Computed values

| Formula | Case | Method | Result |
|---|---|---|---|
| [Ru(C<sub>6</sub>H<sub>15</sub>NO<sub>3</sub>)(H<sub>2</sub>O)<sub>3</sub>]³⁺(aq) | octahedral, doublet, ligand bound by 2 alcohol OH and 1 amine N, protonated at alcohol O and coordinated alcohol O ×2; ligand, in any protonation state: triethanolamine | B3LYP-D4/C-PCM with no outer waters | shortest bond length from Ru to the ligand's alcohol OH 2.002 Å; longest bond length from Ru to the ligand's alcohol OH 2.017 Å; bond length from Ru to the ligand's amine N 2.136 Å; shortest bond length from Ru to water 2.052 Å; longest bond length from Ru to water 2.137 Å |
| aqueous [Ru(C2H6O2)(H2O)4]³⁺ | octahedral, doublet, ligand bound by 2 alcohol OH, protonated at coordinated alcohol O ×2; ligand, in any protonation state: ethylene glycol | B3LYP-D4/C-PCM with no outer waters | shortest bond length from Ru to the ligand's alcohol OH 2.033 Å; longest bond length from Ru to the ligand's alcohol OH 2.078 Å; shortest bond length from Ru to water 2.022 Å; longest bond length from Ru to water 2.080 Å |